Task: estimate the r²SCAN result for TiHfCr4 [F-43m] (remark: without LO-TO splitting).
Answer: maximum zone-center phonon frequency (no LO-TO splitting) 377 cm-1

Task: estimate the PBEsol result for Ag2HgGeSe3Te [Cm].
Answer: mean atomic volume 27.0 Å³/atom

Q: What does HSE06 give for CaPtAs [P-6m2] (remark: doubtful: it includes the strain energy of another functional's geometry)?
A: The E_f is -1.13 eV per atom.

Q: What does HSE06 give for AlB2-type manganese diboride (applied [0001]–[11-20] shear of +2.25%)?
A: The electronic DOS in a window of about ±0.4 eV centered on the Fermi energy is 0.086 states/eV per atom, the highest zone-center phonon frequency of the computed cell is 925.9 cm-1, the energy relative to the unstrained structure is 1.477 meV per atom and the shear stress component is 2.562 GPa.

Q: What does r²SCAN give for Hg2GaAl [C2/m] (remark: doubtful)?
A: The average electron speed at the Fermi level is 11.82 10⁵ m/s.

Task: estimate the PET-OMat-S+D3(BJ) (machine-learned potential) result for MgZn6Se6Te [R3m].
Answer: bulk modulus K 57 GPa

Q: What does PBEsol give for Zr6AlGa2C3 [C2/m]?
A: The aggregate compressional wave velocity V_P is 6.109 km/s, the aggregate shear-wave velocity V_S is 3.495 km/s and the Debye temperature (elastic) is 453.1 K.

Task: estimate the HSEsol result for Zr4Ta4Se3S [I4mm].
Answer: theoretical electronic band gap 0.00 eV

Task: estimate the r²SCAN result for Mg2Nb2Se7 [C2/m] (remark: without LO-TO splitting).
Answer: maximum zone-center phonon frequency (no LO-TO splitting) 308 cm-1

Q: What does PBEsol give for Pd2InTi [P4/mmm]?
A: The minimum optical phonon frequency ω_min at the Γ point (imaginary modes negative) is 95.83 cm-1.

Q: What does HSE12s give for Nb6Cr [C2/m] (uniaxial [100] strain of +0.5%)?
A: The mean atomic volume is 17.0 Å³/atom.

Task: estimate the TPSS result for ZnCo2Ga [Fm-3m].
Answer: electronic DOS in a window of about ±0.2 eV centered on the Fermi energy 0.492 states/eV per atom and average electron speed at the Fermi level 4.236 10⁵ m/s

Task: estimate the AM05 result for V4C2AsSe [P-6m2].
Answer: electronic DOS in a window of about ±0.2 eV centered on the Fermi energy 0.689 states/eV per atom

Task: estimate the MACE-MPA-0 (machine-learned potential) result for LiFeF4 [Cmmm].
Answer: G_H 26.04 GPa, aggregate Young's modulus Y (VRH) 62.85 GPa, polycrystalline Poisson's ratio ν (Hill average) 0.207, aggregate compressional wave velocity V_P 4.711 km/s, aggregate shear-wave velocity V_S 2.864 km/s and Debye temperature (elastic) 410.3 K

Q: What does LDA give for RuPd5 [P-62m]?
A: The mean atomic volume is 14.0 Å³/atom.

Task: estimate the PET-OMAD-S (machine-learned potential) result for La2W4Si3GeC2 [I4mm].
Answer: aggregate shear-wave velocity V_S 2.961 km/s and Debye temperature (elastic) 387.3 K

Task: estimate the HSEsol result for AuCu2SbS4 [I-42m].
Answer: G_H 14.15 GPa, aggregate Young's modulus Y (VRH) 40.07 GPa, elastic constant C11 100.9 GPa, elastic constant C12 70.50 GPa, elastic constant C13 67.97 GPa and elastic constant C33 99.39 GPa

Task: estimate the PBEsol+DMFT result for Ni4In5Sn3 [P-43m].
Answer: largest long-lived d-shell local moment in the paramagnetic state 0.030 μ_B, maximum instantaneous local moment of a d shell 0.948 μ_B and effective mass enhancement 1.119

Task: estimate the PBEsol result for Al7GaC2O8 [Cm].
Answer: mean clamped-ion dielectric constant 3.436 and mean long-wavelength refractive index 1.854

Task: estimate the PBEsol result for PtAu3 [P4/mmm].
Answer: electronic DOS in a window of about ±0.2 eV centered on the Fermi energy 0.403 states/eV per atom, average electron speed at the Fermi level 8.125 10⁵ m/s, unscreened plasma energy averaged over polarisation directions 6.981 eV, in-plane Drude plasma frequency 7.002 eV, Drude plasma energy ħω_p along the c axis 6.937 eV and directionally averaged resistivity–mean free path product 8.995 10⁻¹⁶ Ω m²

Q: What does HSE06 give for NbSiAs [P4/nmm] (in the unit cell of NbSiSb)?
A: The minimum optical phonon frequency ω_min at the Γ point (imaginary modes negative) is 87.68 cm-1.

Task: estimate the HSE06 result for HfAg2 [P4/nmm] (external pressure of 2.5 GPa).
Answer: mean atomic volume 18.9 Å³/atom

Task: estimate the PBEsol result for VAlO2 [R-3m].
Answer: mean atomic volume 10.3 Å³/atom

Task: estimate the LDA result for NiAs-type scandium monotelluride [P6_3/mmc].
Answer: minimum optical phonon frequency ω_min at the Γ point (imaginary modes negative) 123.8 cm-1